Crystal & Case & Theory & Remark & Arithmetic mean of the I-Si ICOHP over added I atoms bonded to 1 Si [eV] & Mean I-Si bond order (ICOBI) for added I bonded to 1 Si \\
\hline
7.5 I/nm² adsorbed on the initially bare 4H-SiC (11$\bar{2}$0) surface & 1.07 nm² cell & r2SCAN+rVV10 & from a provisional projection & -4.05 & 0.72 \\